DFT results

crystal	space group	case	functional	remark	result
ScAlO3	R32	-1% biaxial strain in the (0001) plane	rigid-ion Morse (force field)	-	energy relative to the unstrained cell 2.849 meV/atom; mean in-plane stress, positive in tension -4.566 GPa
PbS5Sn4	#139	-2% [001] uniaxial strain	DFT-PBEsol	-	energy relative to the unstrained cell 4.955 meV/atom; uniaxial stress, positive in tension -3.362 GPa
AgFe	#166	biaxially strained by +0.8% in the (10-10) plane	MACE-MPA-0 (machine-learned potential)	-	energy relative to the unstrained cell 0.978 meV/atom; mean in-plane stress, positive in tension 1.271 GPa
cubic perovskite STO	-	+0.8% [110] uniaxial strain	rigid-ion Morse (force field)	-	energy relative to the unstrained cell 0.601 meV/atom; uniaxial stress, positive in tension 1.987 GPa
Ti3AlN	Pm-3m	-3% uniaxial strain along [110]	DFT-PBE	-	energy relative to the unstrained cell 5.115 meV/atom; uniaxial stress, positive in tension -4.693 GPa
thortveitite (scandium disilicate)	-	(001) plane strained biaxially by +2%, remaining dimensions unchanged	DFT-PBE	-	energy relative to the unstrained cell 9.441 meV/atom; mean in-plane stress, positive in tension 6.505 GPa
SiGe3O8	C2	+3% uniaxial strain along [100], other dimensions held	DFT-PBEsol	-	energy relative to the unstrained cell 1.601 meV/atom; uniaxial stress, positive in tension 1.177 GPa
rutile TiO2	P42/mnm	+1.5% biaxial strain in the (100) plane, other dimensions held	rigid-ion Morse (force field)	-	energy relative to the unstrained cell 7.733 meV/atom; mean in-plane stress, positive in tension 7.630 GPa
orthorhombic BTO	-	+1.5% [010] uniaxial strain	rigid-ion Morse (force field)	doubtful	energy relative to the unstrained cell 2.017 meV/atom; uniaxial stress, positive in tension 3.313 GPa
Al10NbTa	#149	biaxially strained by +0.75% in the (0001) plane	PET-OMAD-S (machine-learned potential)	-	energy relative to the unstrained cell 1.237 meV/atom; mean in-plane stress, positive in tension 1.549 GPa
GeO8Si3	#10	-3.6% [100] uniaxial strain	rigid-ion Morse (force field)	-	energy relative to the unstrained cell 13.26 meV/atom; uniaxial stress, positive in tension -13.90 GPa
zinc-blende cadmium sulphide	#216	sheared by +1.5% between the [001] and [110] axes	Stillinger-Weber (force field)	-	energy relative to the unstrained cell 0.813 meV/atom; shear stress 0.697 GPa
Be12Ta	I4/mmm	+4.5% biaxial strain in the (100) plane	DFT-PBEsol	doubtful	energy relative to the unstrained cell 35.99 meV/atom
C15 Co2Nb	#227	biaxially strained by -3% in the (001) plane	DFT-PBE	doubtful	energy relative to the unstrained cell 28.96 meV/atom
GeSi2	#12	biaxially strained by +3% in the (001) plane	PW91	-	energy relative to the unstrained cell 19.00 meV/atom; mean in-plane stress, positive in tension 4.488 GPa
BST50	#99	biaxially strained by -1.5% in the (001) plane	optB88-vdW	-	energy relative to the unstrained cell 5.112 meV/atom; mean in-plane stress, positive in tension -4.337 GPa
barium chloride	#62	biaxially strained by -1.2% in the (001) plane	DFT-PBEsol	-	energy relative to the unstrained cell 1.483 meV/atom; mean in-plane stress, positive in tension -0.643 GPa
wurtzite GaAs	P63mc	-1.2% biaxial strain in the (0001) plane	DFT (r2SCAN)	-	energy relative to the unstrained cell 3.720 meV/atom; mean in-plane stress, positive in tension -2.232 GPa
Ge9Si	#44	biaxially strained by -0.5% in the (100) plane	GFN1-xTB (tight binding)	-	energy relative to the unstrained cell 0.490 meV/atom; mean in-plane stress, positive in tension -0.652 GPa
C5Hf4Ti	#71	biaxially strained by +1.6% in the (100) plane	MACE-MPA-0 (machine-learned potential)	-	energy relative to the unstrained cell 11.19 meV/atom; mean in-plane stress, positive in tension 8.974 GPa
PPbSY	#123	biaxially strained by -1.5% in the (001) plane	DFT-PBE	-	energy relative to the unstrained cell 7.090 meV/atom; mean in-plane stress, positive in tension -3.136 GPa
Fe3Ni2	#12	uniaxial strain ∥ [001]: -2.25%, transverse dimensions constant	PET-OMat-S (machine-learned potential)	-	energy relative to the unstrained cell 6.355 meV/atom; uniaxial stress, positive in tension -8.312 GPa
HfWTi2O8	Cmmm	-1% uniaxial strain along [100]	PET-OMat-S (machine-learned potential)	-	energy relative to the unstrained cell 1.536 meV/atom; uniaxial stress, positive in tension -4.223 GPa
c-boron arsenide	-	biaxially strained by -0.5% in the (001) plane	SCAN	-	energy relative to the unstrained cell 1.460 meV/atom; mean in-plane stress, positive in tension -1.640 GPa
Sr2TiSnO6	Fm-3m	+2% biaxial strain in the (001) plane, other dimensions held	DFT-PBEsol	-	energy relative to the unstrained cell 11.57 meV/atom; mean in-plane stress, positive in tension 7.341 GPa
LiSbSe2	#8	biaxially strained by +3% in the (001) plane	DFT (LDA)	-	energy relative to the unstrained cell 12.98 meV/atom; mean in-plane stress, positive in tension 2.886 GPa
Bi3SSb3Se2Te6	-	two-dimensional crystal, +1.5% in-plane uniaxial strain perpendicular to the shortest lattice vector	PET-OMAD-S (machine-learned potential)	-	energy relative to the unstrained cell 0.790 meV/atom; uniaxial stress, positive in tension 0.545 N/m
F6LiMg2Na	#38	biaxially strained by +2% in the (100) plane	PBEsol+D3	-	energy relative to the unstrained cell 3.463 meV/atom; mean in-plane stress, positive in tension 2.488 GPa
HfSSi	#129	biaxially strained by +2% in the (001) plane	MACE-MPA-0 (machine-learned potential)	-	energy relative to the unstrained cell 12.79 meV/atom; mean in-plane stress, positive in tension 5.976 GPa
Al2SeS	P-6m2	-1.6% biaxial strain in the (0001) plane	PET-OMat-S+D3(BJ) (machine-learned potential)	-	energy relative to the unstrained cell 4.752 meV/atom; mean in-plane stress, positive in tension -2.118 GPa
NbRu4Ta3	#139	+3.6% [001] uniaxial strain	DFT-PBE	doubtful	energy relative to the unstrained cell 12.58 meV/atom
CaO8Sc2Si2	#165	biaxially strained by -0.8% in the (0001) plane	DFT-PBE	-	energy relative to the unstrained cell 0.768 meV/atom; mean in-plane stress, positive in tension -0.965 GPa